Calculated properties

rhombohedral FeLa2LiO6 (R-3), Y incorporated on the La sublattice, 1 out of 8; r²SCAN (remark: not the ground state); substitution energy E_sub 0.40 eV
tetragonal Al2CuAu7 (I4/mmm), neutral Al vacancy, relative to the pure elements, supercell of 30 atoms; r²SCAN+D3(BJ); formation enthalpy 1.53 eV
rhombohedral YLaPS (R3m); OFR2; near-Fermi-level density of states (DOS, window half-width ≈ 0.4 eV) 0.336 states/eV per atom
monoclinic ferrous pyrophosphate(010) slab (C2/m), t_film = 4.0 Å; GGA-PBEsol; max. atomic spin moment m_s 3.336 Bohr magnetons